bismuth(III) chloride (BiCl3) [R-3, #148] was studied in r2SCAN+D4, where its density equals 4.13 g/cm3 and its E_hull (compound itself excluded from the hull) equals 14 meV per atom. Experimentally, BiCl3 (Pna21) has a density of 4.75 g/cm³ (printed as specific gravity).